| Compound | Space group | expt. | Theory | Remark | Formation energy [eV per atom] |
|---|---|---|---|---|---|
| orthorhombic B3Co6GeHf3Si2 | Fmm2, No. 42 | - | DFT-PBEsol | doubtful: it relaxed to a cell whose proportions differ from the given one's by over 8% | -0.70 |
| monoclinic AsBrClPSr4 | P2/m, No. 10 | - | DFT-r2SCAN | - | -1.91 |
| orthorhombic PS3Sb | Pmn21, No. 31 | - | rev-vdW-DF2 | - | -0.22 |
| In3Ga3PAs5 | R3 | - | DFT (LDA) | - | -0.23 |
| orthorhombic BSb2Ti5Zr | Amm2, No. 38 | - | DFT-r2SCAN | - | -0.63 |
| tetragonal Ag2In3 | P4/mbm, No. 127 | - | DFT-r2SCAN | - | 0.04 |
| Cs2PdH2 | Pnnm | - | DFT-r2SCAN | - | -0.31 |
| tetragonal C2Hf4N5Zr3 | I4mm, No. 107 | - | DFT-PBEsol | - | -1.68 |
| BaTiO3 | C2221 | BaTiO3 (P4mm): formation enthalpy = -1659.8 kJ/mol (298 K) | DFT-HSE06 | doubtful: it includes the strain energy of another functional's geometry | -3.23 |
| BaPd2Ga | Pmmn | - | optPBE-vdW | doubtful: it includes the strain energy of another functional's geometry | -0.71 |
| GaSb | I-4m2 | GaSb (ZnS type, F-43m): formation enthalpy = -41.7 kJ/mol, or -0.216 eV/atom (298 K) | SevenNet-l3i5 (machine-learned potential) | - | 0.04 |
| trigonal BiSnTe3 | P-31m, No. 162 | - | DFT (LDA) | doubtful: it includes the strain energy of another functional's geometry | -0.11 |
| monoclinic CuIn2Pd8 | C2/m, No. 12 | - | DFT-HSE06 | doubtful: it includes the strain energy of another functional's geometry | -0.46 |
| monoclinic MgSe2SiTe2Tl2 | C2, No. 5 | - | DFT (LDA) | - | -0.47 |
| V4Cr3Ru | Pmmm | - | DFT-PBEsol | - | -0.19 |
| tetragonal CuFSeSr | P4/nmm, No. 129 | - | DFT-PBEsol | - | -2.05 |